Compound, Symmetry, System, Theory, Δμ_tot of the cell upon incorporation of a single Co atom [μ_B]
Ni5B2, C2/c, interstitial Co, PBEsol, 0.00